Simulation summary

When a (0 0 1)-oriented Sc2Ti2CBi2 surface (space group #139) (14.9 Å thick film) is calculated with DFT (PBEsol), the vacuum work function is 3.17 eV.
We ran GAM on a (1 1 0)-oriented WIr surface (space group #123) (7.8 Å thick film) and found that its vacuum work function is 4.68 eV.
When a (0 1 0)-oriented NbRhNi surface (space group #38) (5.4 Å thick film) is calculated with r2SCAN meta-GGA (remark: doubtful: the cell's symmetry or starting geometry may have kept it from a lower structure), the vacuum work function is 4.42 eV.
When a (1 1 0)-oriented VPtGa surface (space group #107) (9.8 Å thick film) is calculated with r2SCAN+SOC, the vacuum work function is 4.50 eV.
We ran DFT-LDA on a (0001)-oriented RuRh3 surface (space group #194) (8.6 Å thick film) and found that its vacuum work function is 5.57 eV.
We ran r2SCAN meta-GGA on a (1 1 0)-oriented TiWMoAl surface (space group #216) (8.8 Å thick film) and found that its vacuum work function is 4.62 eV.
When a (1 0 0)-oriented ScRhAu2 surface (space group #139) (5.8 Å thick film) is calculated with HSE06 hybrid DFT, the vacuum work function is 4.41 eV.
When a (1 1 0)-oriented Ta3Nb2W5 surface (space group #10) (9.5 Å thick film) is calculated with r2SCAN meta-GGA, the vacuum work function is 3.97 eV.